Calculated properties

At the r2SCAN meta-GGA level, tetragonal In₈AuAg₃ (space group No. 89) shows a cell volume per atom of 22.4 Å3/atom. At the r2SCAN+SOC level, the rhombohedral AlZn₂PtY₄ (112̄0) surface (space group No. 166) (thickness t = 5.0 Å) shows an electron work function of 3.17 eV.